First-principles data

ZnBeSi2N4 [Pc, #7] by optB86b-vdW => magnetic moment per atom 0.00 μB/atom
Li2CdZnP2 [R3m, #160] by r²SCAN => magnetic moment per atom 0.00 μB/atom